Computed values

Si: silicon with 1 B and 2 P added, and 2 Si removed, in charge state +1, structure 9ba8e2; PBEsol; energy from the start -0.25 eV